Ca2N2Ni (space group I4/mmm, no. 139) by optB88-vdW (remark: doubtful: it includes the strain energy of another functional's geometry) => ΔE_f -1.1 eV/atom